First-principles data

MgNa$_2$Si (P6$_3$/mmc) by r2SCAN+rVV10 → magnetic moment 0.00 μB/atom
GaO (Pbca) by DFT-r2SCAN → magnetic moment 0.00 μB/atom
AgNa$_2$PS$_4$ (Pmn2$_1$) by revTPSS → magnetic moment 0.00 μB/atom
MgSrOTe (P3m1) by DFT-r2SCAN → magnetic moment 0.00 μB/atom